Calculated properties

HgC3NH4Br2 [P-1] by r2SCAN+rVV10 => energy separation between the two highest valence bands 0.11 eV
Bi3InSe6 [Cmc21] by r2SCAN+rVV10 => energy separation between the two highest valence bands 0.00 eV
NaCaZnScSi4O12 [C2] by r²SCAN => energy separation between the two highest valence bands 0.22 eV
CaAl2O(BO3)2 [R-3c] by r²SCAN => energy separation between the two highest valence bands 0.00 eV
KNpF8 [P4/nmm] by r²SCAN => energy separation between the two highest valence bands 0.00 eV
YScN2 [R-3m] by r²SCAN => energy separation between the two highest valence bands 0.02 eV
Cs3K2AuBi2 [R-3m] by r2SCAN+rVV10 => energy separation between the two highest valence bands 0.00 eV
CaTi2WO8 [C2/m] by r²SCAN => energy separation between the two highest valence bands 0.38 eV
Cs2AsOF5 [I4mm] by r²SCAN => energy separation between the two highest valence bands 0.00 eV
Rb2LiNbS4 [Fddd] by r2SCAN+rVV10 => energy separation between the two highest valence bands 0.00 eV
CaCoNpO6 [P-31c] by r2SCAN+U => energy separation between the two highest valence bands 0.00 eV
K2AgTaS4 [Fddd] by r2SCAN+rVV10 => energy separation between the two highest valence bands 0.00 eV